Simulation summary

Calculations on tetragonal spinel LiZnNbO4 (P4322) with r2SCAN yield a distance between the nearest niobium and oxygen atoms of 1.87 Å, a distance between the nearest zinc and oxygen atoms of 1.96 Å and a distance between the nearest lithium and oxygen atoms of 2.00 Å.